DFT results

| Compound | Case | Method | Remark | Minimum C-Mo distance [angstrom] | C solute Bader net charge [e] | Voronoi volume of the C solute [Å³] |
|---|---|---|---|---|---|---|
| carbon as an interstitial impurity at the asymmetric 35.4° Σ27 boundary (1 -4 1)∥(-11 -4 5) of bcc molybdenum | site ranked 2 of 67 by stability with a machine-learned interatomic potential (1 = most stable), 0.79 solute atoms/nm² | DFT-r2SCAN | the solute changed the boundary's structure | 2.10 | -1.51 | 10.6 |